According to DFT-PBE, CdZn3Se4 [P3m1] has a V/N of 25.8 Å³ per atom.

At the GFN1-xTB (tight binding) level, Al2PAs [R3m] shows an elastic stiffness constant C44 of 27.80 GPa, a ν_VRH of 0.294, a HV (empirical estimate) of 4.927 GPa, an isotropic aggregate VP of 6.019 km s⁻¹, a polycrystalline shear wave velocity of 3.252 km s⁻¹ and a θD^el of 388.6 K.